| compound | case | theory | remark | result | measured |
|---|---|---|---|---|---|
| RhPb–GaSb(110) interface | - | r2SCAN with HSE06 band edges | this method failed its lab check | barrier height Φ_Bn 0.43 eV; barrier height Φ_Bp 0.11 eV | - |
| Hf in place of Ni at the interface of NiSi(100) on Si(111) | 1.3×10¹⁴ per cm² | r2SCAN meta-GGA | another sort of site lies lower; the contact is strongly strained; an idealized interface; this method failed its lab check | energy of the substitutional solute deep inside the Si region, relative to the primary interface site 2.63 eV; interstitial energy in the silicon interior with respect to the main interface site 2.61 eV; relative energy E_rel at the nickel site in the 1st atomic plane of NiSi (main interface site taken as zero) 0.37 eV; relative energy (Si site in the 2nd atomic layer of NiSi vs. main interface site) -0.60 eV; site energy w.r.t. the main interface site (substituting for Ni, 4th NiSi atomic layer) 0.00 eV; energy at the Ni site in bulk NiSi relative to the main interface site 1.06 eV | - |
| TaV2–Si(110) interface | - | r2SCAN with HSE06 band edges | this method failed its lab check | barrier height Φ_Bn 0.40 eV; barrier height Φ_Bp 0.72 eV | - |
| Y(0001) on top of Ta2O5(111) (B-type pentoxide type) | - | r2SCAN+rVV10 | - | interfacial distance 0.62 angstrom | - |
| LaO0.91N0.39/monolayer MoTe2 | - | dielectric-dependent PBE0 | a learned potential made the glass; this method failed its lab check | calculated gate dielectric bandgap 2.799 eV | - |
| monolayer GeS/Au(100) interface | - | r2SCAN+rVV10 with HSE06 band edges | this method failed a lab check: a barrier's change between two contacts, against spectra | barrier height Φ_Bn 1.077 eV; barrier height Φ_Bp 1.323 eV | - |
| Pt(111) on top of BeAl2O4(101) (olivine type) | - | r2SCAN+rVV10 | - | interfacial distance 1.64 angstrom | - |
| amorphous La0.6Dy0.4O1.5 on 4H-SiC | - | r2SCAN with hybrid band edges | a learned potential made the glass; this method failed a lab check: barrier for electrons; 4f levels left out | conduction band offset (La0.6Dy0.4O1.5 relative to 4H-SiC) 0.154 eV | - |
| cubic BeTe(110)/tetragonal CuInSe2(110) junction, lattice match 2 | - | r2SCAN+rVV10 | this method missed its lab check | valence-band edge of BeTe above that of CuInSe2 -0.45 eV; conduction-band edge of BeTe above that of CuInSe2 1.56 eV | - |
| cubic AlP(110)/tetragonal CuGaSe2(110) junction, lattice match 2 | - | r2SCAN+rVV10 with dielectric-dependent hybrid r2SCAN band edges | this method missed its lab check | valence-band edge of AlP above that of CuGaSe2 -0.88 eV; conduction-band edge of AlP above that of CuGaSe2 0.35 eV | - |
| P21/c Co2Al9(101) on Fm-3m Li2O(111) | - | r2SCAN+rVV10 | this method failed a lab check: work of separation | interfacial work of separation 0.93 J m-2 | - |
| Pbca HfO2(010) on P-3m1 Ge2Sb2Te5(0001) | - | r2SCAN+rVV10 with HSE06 band edges | - | valence-band edge of HfO2 above that of Ge2Sb2Te5 -3.45 eV; conduction-band edge of HfO2 above that of Ge2Sb2Te5 2.23 eV | - |
| cubic La2Hf2O7(110)/cubic AlSb(110) junction | - | r2SCAN+rVV10 with HSE06 band edges | - | valence-band edge of La2Hf2O7 above that of AlSb -2.97 eV; conduction-band edge of La2Hf2O7 above that of AlSb 1.38 eV | - |
| hexagonal AlN(0001)A grown on hexagonal GaS(0001) | - | r2SCAN+rVV10 | - | interfacial work of separation 0.99 J m-2; shortest interatomic distance across the interface 1.94 angstrom; interface dipole -0.32 eV | - |
| cadmium in ruthenium | - | r2SCAN meta-GGA | - | composition dependence of the stacking fault energy ∂γ_SFE/∂c -46.977 mJ/m² per at.%; stacking-fault energy γ_SF of the unalloyed metal 702.062 mJ/m²; volume change per solute atom 4.972 Å3 | - |
| Sc–O-terminated diamond(001) interface | - | r2SCAN with HSE06 band edges | this method failed its lab check | barrier height Φ_Bn 2.90 eV; barrier height Φ_Bp 2.40 eV | - |
| cubic YNi2(110) grown on cubic InP(110) | - | r2SCAN+rVV10 | - | shortest interatomic distance across the interface 2.14 angstrom; interface dipole -1.42 eV | - |
| cubic TiPtSn(110)/cubic BN(110) junction | - | r2SCAN+rVV10 with HSE06 band edges | - | valence-band edge of TiPtSn above that of BN 2.14 eV; conduction-band edge of TiPtSn above that of BN -2.44 eV | - |
| cubic ZrO2(110)/cubic Mg3P2(110) junction | - | r2SCAN+rVV10 with HSE06 band edges | - | valence-band edge of ZrO2 above that of Mg3P2 -2.77 eV; conduction-band edge of ZrO2 above that of Mg3P2 0.00 eV | - |
| tetragonal Cu2CdSnTe4(001) grown on monoclinic As2Se3(010) | - | r2SCAN+rVV10 | - | interfacial work of separation 0.27 J m-2; shortest interatomic distance across the interface 2.44 angstrom; interface dipole 0.32 eV | - |
| CoSi2–Si(111) interface, with segregated Ti | - | r2SCAN meta-GGA | - | interfacial energy σ 0.29 J m-2 | - |
| junction between InAs and AlSb on a (110) InAs substrate | - | HSE06 + spin-orbit coupling | - | conduction-band edge of AlSb above that of InAs 1.339 eV; valence-band edge of InAs above that of AlSb -0.277 eV; calculated energy gap of InAs 0.300 eV; calculated energy gap of AlSb 1.362 eV | the interface of AlSb with InAs: conduction band offset = 1.35 eV (in size), valence band offset = 0.13 eV (AlSb's edge is the higher, (001) face) |
| monolayer MoTe2/Tl(10-10) interface | - | r2SCAN+rVV10 | - | W_ad (unrelaxed) 0.414 J m-2; interlayer distance 3.168 angstrom; contact work function 3.665 eV; sheet-induced vacuum level shift 0.383 eV | - |
| monolayer HfS2/Ir(111) interface | - | r2SCAN+rVV10 | - | W_ad (unrelaxed) 1.250 J m-2; interlayer distance 2.207 angstrom; contact work function 5.600 eV; sheet-induced vacuum level shift -0.358 eV | - |